Computed values

Within PET-OMat-S (machine-learned potential), Mo8Ir [I4/mmm] is found to have a lowest zone-center optical phonon frequency (negative if imaginary) of 79.43 1/cm.

Cd₂Zn₂SeTe₃ [Fmm2, #42] was studied in Stillinger-Weber (force field), where its lowest zone-center optical phonon frequency (negative if imaginary) equals 77.90 1/cm.

Lu₆Bi₂O [Fm-3m, #225] was studied in MACE-MPA-0 (machine-learned potential), where its lowest zone-center optical phonon frequency (negative if imaginary) equals 33.52 1/cm.

Within PET-OMat-S (machine-learned potential), Ti₃ZrBi₂P₂ [P3m1, #156] is found to have a lowest zone-center optical phonon frequency (negative if imaginary) of 65.04 1/cm.

Within PET-OMat-S (machine-learned potential), Y₂IrPd₃ [R-3m, #166] is found to have a lowest zone-center optical phonon frequency (negative if imaginary) of 16.31 1/cm.

Y2V2CSi2 [C2/m] was studied in PET-OMat-S (machine-learned potential), where its lowest zone-center optical phonon frequency (negative if imaginary) equals 138.7 1/cm.

Ca₂VInAl₂S₈ [P-42m, #111] was studied in GGA-PBEsol, where its lowest zone-center optical phonon frequency (negative if imaginary) equals 69.50 1/cm.

C₂H₈Cl₂N₄Se₂Zn [P-1, #2] was studied in rVV10, where its lowest zone-center optical phonon frequency (negative if imaginary) equals 35.94 1/cm.

tetrafluorobenzene [P2₁/c, #14] (at 6 GPa) was studied in HSE06+D3(BJ), where its lowest zone-center optical phonon frequency (negative if imaginary) equals 59.59 1/cm.

KAgGe₂H₆ [Pm, #6] was studied in PET-OMat-S (machine-learned potential), where its lowest zone-center optical phonon frequency (negative if imaginary) equals 35.45 1/cm.

Within PET-OMat-S (machine-learned potential), Co₄NiCu₅ [Cm, #8] is found to have a lowest zone-center optical phonon frequency (negative if imaginary) of 80.76 1/cm.

Within EAM (force field), ZrPd2Cu [I4/mmm] (remark: doubtful: it relaxed to a cell whose proportions differ from the given one's by over 8%) is found to have a lowest zone-center optical phonon frequency (negative if imaginary) of 112.8 1/cm.

C₇H₈O₂Te [P-1, #2] was studied in r2SCAN+D3(BJ), where its lowest zone-center optical phonon frequency (negative if imaginary) equals 30.25 1/cm.

Within PET-MAD-S 1.6 (machine-learned potential), magnesium boron nitride [P4/mmm, #123] is found to have a lowest zone-center optical phonon frequency (negative if imaginary) of 158.6 1/cm.

Rb₂LiNF₆ [Fm-3m, #225] was studied in GGA-PBEsol, where its lowest zone-center optical phonon frequency (negative if imaginary) equals -300.2 1/cm, its average high-frequency dielectric constant equals 3.026, its static refractive index n(0) averaged over directions equals 1.740 and its Δn (ne − no) equals 0.000.

RuCo₂Pt₄Ni [P2/m, #10] was studied in PET-OMat-S (machine-learned potential), where its lowest zone-center optical phonon frequency (negative if imaginary) equals 57.69 1/cm.